Computed values

When Pb5SSe3Te (space group I4mm) is calculated with revTPSS (remark: doubtful: it includes the strain energy of another functional's geometry), the heat of formation is -0.49 eV/atom.
We ran vdW-DF-C09 on ordered Mg₀.₇₅Hg₀.₂₅Se (space group P4̄3m) (remark: doubtful: it includes the strain energy of another functional's geometry) and found that its heat of formation is -1.01 eV/atom.
When Ba₃Bi₂ (space group P3̄m1) is calculated with DFT-LDA, the heat of formation is -0.96 eV/atom.
We ran r2SCAN-L on BaNi4O8 (space group R-3m) (remark: doubtful: it includes the strain energy of another functional's geometry) and found that its heat of formation is -1.35 eV/atom.
When IrNi₂Ag (space group R3̄m) is calculated with r2SCAN-L (remark: doubtful: it includes the strain energy of another functional's geometry), the heat of formation is 0.17 eV/atom.
We ran r2SCAN+SOC on Zn₂ZrN₂ (space group P3̄m1) and found that its heat of formation is -0.69 eV/atom.
We ran RPA@r2SCAN on K2CrH5 (space group P4/mmm) (remark: not the ground state) and found that its heat of formation is -0.19 eV/atom.
When BaLaHf₂O₆ (space group P4/mmm) is calculated with optPBE-vdW, the heat of formation is -3.55 eV/atom.